Computed values

Formula	Space group	Case	Theory	Remark	E_f [eV]	lab value
PbTi3O8	Cmmm	neutral Ti vacancy (site 1 of 2), 24-atom cell, from the pure elements	SevenNet-l3i5 (machine-learned potential)	-	14.13	-
antifluorite Mg₂Sn	Fm-3m	neutral vacant tin site (Va_Sn), 24-atom cell, Mg-rich growth conditions	PET-OMAD-S (machine-learned potential)	-	1.53	-
BiSb₃SeTe₅	Cm	neutral vacant antimony site (Va_Sb) (site 3 of 3), 30-atom cell, chemical potentials of the pure elements	PET-MAD-S 1.6+D3(BJ) (machine-learned potential)	-	1.45	-
ScInN₂	R-3m	neutral antisite indium on the scandium sublattice (In_Sc), 28-atom cell, chemical potentials of the pure elements	MACE-MPA-0 (machine-learned potential)	-	4.48	-
CaCdF₄	R-3m	neutral antisite cadmium on the calcium sublattice (Cd_Ca), 24-atom cell, chemical potentials of the pure elements	GGA-PBEsol	-	5.38	-
CrMoCN	Pmm2	neutral oxygen interstitial (Oᵢ), 32-atom cell, chemical potentials of the pure elements	GGA-PBE	-	3.45	-
Mg4TeSe3	R3m	neutral Se vacancy (site 2 of 3), under -3% of biaxial strain in the (0001) plane (on the ordered crystal's own axes), 32-atom cell, from the pure elements	GGA-PBE	-	4.03	-
Mo₂S₃Te	P3m1	neutral vacant molybdenum site (Va_Mo) (next to 3 S and 3 Te), 24-atom cell, chemical potentials of the pure elements	PBE+D3(BJ)	-	3.97	-
WMoSi₄	P4/mmm	neutral vacant silicon site (Va_Si) (next to 1 Mo, 5 Si and 4 W), 24-atom cell, chemical potentials of the pure elements	MACE-MPA-0 (machine-learned potential)	-	2.21	-
Zr₄WC₅	R-3m	neutral hydrogen interstitial (Hᵢ), 30-atom cell, chemical potentials of the pure elements	r²SCAN	-	0.64	-
Zr₃CN₂	P-3m1	neutral vacant zirconium site (Va_Zr) (site 3 of 3), 36-atom cell, chemical potentials of the pure elements	PET-MAD-S 1.6 (machine-learned potential)	-	3.10	-
CdZn₃Te₄	P3m1	neutral vacant zinc site (Va_Zn) (site 2 of 3), 32-atom cell, chemical potentials of the pure elements	GGA-PBE	doubtful: it includes the strain energy of another functional's geometry	2.01	-
Y₃InP₄	Pm-3m	neutral vacant phosphorus site (Va_P) (next to 6 Y), 32-atom cell, chemical potentials of the pure elements	optB88-vdW	doubtful: it includes the strain energy of another functional's geometry	3.46	-
HfTi3O8	Immm	neutral Hf-on-Ti antisite (site 2 of 2), 36-atom cell, from the pure elements	SCAN	doubtful: it includes the strain energy of another functional's geometry	-1.44	-
AlBN2	P3m1	neutral B vacancy (site 2 of 2), under -2% of biaxial strain in the (0001) plane (on the ordered crystal's own axes), 32-atom cell, from the pure elements	GGA-PBEsol	-	7.06	-
Ti3MoAl8	Amm2	neutral Ti-on-Al antisite (next to 8 Al, 2 Mo and 2 Ti), 36-atom cell, from the pure elements	r²SCAN	-	0.23	-
GaAlSb2	Pm	neutral Ga vacancy (site 2 of 3), 24-atom cell, from the pure elements	PET-MAD-S 1.6+D3(BJ) (machine-learned potential)	-	2.63	-
WMoSSe₃	P3m1	neutral vacant tungsten site (Va_W), 24-atom cell, chemical potentials of the pure elements	LDA	doubtful: it includes the strain energy of another functional's geometry	5.26	-
hexagonal diamond (C)	-	neutral single vacancy (Va_C), 72-atom cell, chemical potentials of the pure elements	SevenNet-l3i5 (machine-learned potential)	-	5.35	C (graphite, P63/mmc): vacancy formation energy = 7 eV
Pt₃TeS₃Se₂	Cm	neutral antisite sulfur on the selenium sublattice (S_Se) (site 1 of 2), 27-atom cell, chemical potentials of the pure elements	GGA-PBE	doubtful: it includes the strain energy of another functional's geometry	-0.19	-
GeSb₂Se₂Te₂	R3m	neutral vacant tellurium site (Va_Te) (3-fold site), 28-atom cell, chemical potentials of the pure elements	LDA	doubtful: it includes the strain energy of another functional's geometry	1.87	-
Mg₅ZnO₆	C2/m	neutral vacant oxygen site (Va_O) (next to 5 Mg and 1 Zn), 36-atom cell, chemical potentials of the pure elements	GGA-PBE	-	5.87	-
SrMn₂P₂	P-3m1	neutral vacant manganese site (Va_Mn), 30-atom cell, chemical potentials of the pure elements	PET-OMat-S (machine-learned potential)	-	1.50	-
ZnHfSb2	R3m	neutral Cu interstitial, 28-atom cell, from the pure elements	GGA-PBE	-	-1.12	-